rhombohedral C4Hf2TiW [R3m, #160]
functional: PET-OMat-S (machine-learned potential)
G_Hill: 184.3 GPa
Hill-averaged Young's modulus: 448.6 GPa
C11: 504.4 GPa
C12: 137.6 GPa
C13: 153.3 GPa
C33: 480.9 GPa

W3CoB3 [Cmcm], Nb substituting for W (15-fold site), 1 in 18
functional: PBEsol
ΔE_sub: -0.69 eV

BiN9 [P-1], C substituting for N (site 1 of 9), 1 in 36
functional: r²SCAN+D3(BJ)
net spin magnetic moment per cell: 1 Bohr magnetons
maximum local spin moment: 0.244 Bohr magnetons

orthorhombic lithium manganese(II) phosphate (LiMnPO4) [Cmcm, #63], V_{O}^0 center (3-fold site), supercell size: 28 atoms
functional: r2SCAN
remark: not the ground state
theoretical width of the largest electronic gap close to EF: 2.458 eV
theoretical energy gap between occupied and unoccupied states: 2.458 eV